DFT results

crystal & system & functional & remark & ⁹⁵Mo quadrupolar coupling constant C$_{Q}$ [MHz] \\
\hline
rutile SnO$_{2}$ & Mo$_\text{Sn}$, charge 0, spin 1, about C2h symmetry, nucleus: Mo with 6 O at 2.01 to 2.06 Å, part of the defect and with the most spin & DD-PBE0 on HSE06 geometries & not checked against measurements & 9.15 \\